DFT results

ZrNb (space group No. 129) by r²SCAN -> plasma frequency 5.76 eV, rms Fermi velocity 4.31 ×10⁵ m/s, resistivity times mean free path 6.76 ×10⁻¹⁶ Ω m², lowest plasma frequency 4.74 eV, highest plasma frequency 6.21 eV, resistivity times mean free path along best axis 5.73 ×10⁻¹⁶ Ω m²
LiAu2 (space group Cmcm) by r²SCAN -> unscreened plasma energy of free electrons 6.32 eV, least unscreened plasma energy over polarisations 5.17 eV, plasmonic quality −ε1/ε2 at 633 nm 0.87, sunlight absorbed by an opaque piece 30 %, daylight through a 10 nm film 34 %, width of hyperbolic range 0.00 eV
Pt2AuIn2 (space group No. 127) by r²SCAN -> theoretical band gap with spin-orbit coupling 0.00 eV
Ba4Te3S (space group P2/c) by r2SCAN+rVV10 -> mean Bader basin volume (Ba) 29.4 Å³, mean Bader basin volume (Te) 54.7 Å³, mean Bader basin volume (S) 41.8 Å³